First-principles data

With MACE-MPA-0 (machine-learned potential), we obtain for the (110) tetragonal chromium monoboride surface (5.1 Å thick layer) a surface energy γ of 3.00 J/m2.